Compound  Symmetry  Case  lab value  Theory  Remark  Result
SnCdTe$_2$ (11$\bar{2}$0)  R$\bar{3}$m, #166  film thickness 8.9 Å  -  WC  doubtful: it includes the strain energy of another functional's geometry  surface energy 0.32 J/m2
tetragonal WSi$_2$ (001)  -  film thickness 15.6 Å  -  DFT (LDA)  -  density of states within about 0.2 eV of the Fermi level 0.366 states/eV per atom
Zn$_2$Hg$_2$Cd$_3$MgTe$_8$  C2, #5  -  -  PET-OMat-S+D3(BJ) (machine-learned potential)  -  volume 32.8 Å³/atom
Cd$_3$SeTe$_2$ (010)  Imm2, #44  film thickness 6.7 Å  -  DFT (r2SCAN)  -  electron affinity 3.79 eV
SnSi$_5$ (11$\bar{2}$0)  P3m1, #156  6.0-Å-thick slab passivated with hydrogen  -  HSEsol  -  ionization energy 5.28 eV
C  Fmmm  B substituting for C, 1 in 64  -  r2SCAN+rVV10  doubtful  substitution energy 0.95 eV
chalcopyrite CuInSe2  I-42d  (110) surface, 8.2 Å film  -  DFT (r2SCAN)  -  mean distance to the nearest neighbour 2.417 Å; distance between the film's outermost nuclei 6.686 Å; shortest distance between two atoms 2.321 Å
Ni$_3$CoSi$_4$  R3, #146  C at the Si position (C$_{\mathrm{Si}}$) (next to 1 Co, 6 Ni and 6 Si), 1-in-16 replacement  -  DFT (PBE)  -  density of states within about 0.4 eV of the Fermi level 0.360 states/eV per atom
TaTiRu2  Pmma  (100) surface, 6.6 Å film  -  DFT (LDA)  -  density of states within about 0.2 eV of the Fermi level 0.794 states/eV per atom
C49 TiSi2  Cmcm  (001) surface, 3.5 Å film  TiSi2 (Fddd): work function 4.1 eV  PW91  -  work function 4.35 eV
CoCu2  I4/mmm  -  -  DFT (PBE)  -  net magnetic moment 0.54 μB/atom
BaSrTi2O6  P4mm  -  -  SevenNet-0 (machine-learned potential)  -  volume 12.9 Å³/atom
MgSn2O3  P21/m  (010) surface, 8.0 Å film  -  PET-OMAD-S (machine-learned potential)  -  surface energy 0.59 J/m2
Na$_3$BSeS$_2$  C2/c, #15  -  -  DFT (r2SCAN)  -  energy of mixing from Na3BS3 and Na3BSe3 in the C2/c structure 2.123 meV/atom
HfTiN  Cmmm  Fe substituting for Ti, 1 in 8  -  DFT (PBEsol)  -  substitution energy 2.11 eV
SnZrBa$_2$O$_6$  P4/mmm, #123  neutral native Ba interstitial (Ba$_{\mathrm{i}}$), relative to the pure elements, supercell of 30 atoms  -  DFT (PBE)  doubtful  formation energy 8.79 eV
ScYO$_3$ (010)  P2$_1$/m, #11  film thickness 7.5 Å  -  DFT (PBEsol)  -  ionization energy 4.88 eV
PbS$_2$  I4/mcm, #140  neutral Pb monovacancy (V$_{\mathrm{Pb}}$), 24-atom simulation cell, S-rich chemical potentials  -  PET-OMAD-S (machine-learned potential)  -  formation energy 0.50 eV
MoTaSe$_4$  -  Bi at the Ta position (Bi$_{\mathrm{Ta}}$) in a sheet, 16.7% Bi substitution  -  DFT (PBE)  -  work function 5.31 eV
ScCsCl$_3$  P6$_3$/mmc, #194  -  -  PW91  -  density of states within about 0.4 eV of the Fermi level 0.363 states/eV per atom
AgCs$_2$SbCl$_6$ double perovskite  -  -  -  r2SCAN+D3(BJ)  -  computed widest gap near the Fermi level 1.511 eV; computed gap between filled and empty levels 1.511 eV
diamond-cubic Ge (111)  -  9.9-Å-thick slab passivated with hydrogen  -  DFT (LDA)  -  surface energy relative to the bulk and H2 molecules 0.169 J/m²
YScInN3  P3m1  neutral In vacancy (site 2 of 2), 36-atom cell  -  DFT (PBEsol)  doubtful: the moment doesn't fit the electron count, so bands are partly filled on this k-mesh  net spin moment of the cell 1.936 μB; largest spin moment on one atom 0.250 μB
OsSi  R3, #146  Ir at the Os position (Ir$_{\mathrm{Os}}$) (site 2 of 2), 12.5% Ir doping, +1% biaxial strain in the (111) plane  undoped OsSi (P213): band gap 0.34 eV (direct)  HSEsol  -  computed widest gap near the Fermi level 0.578 eV; computed gap between filled and empty levels 0.000 eV; net spin moment of the cell 0.988 μB; largest spin moment on one atom 0.220 μB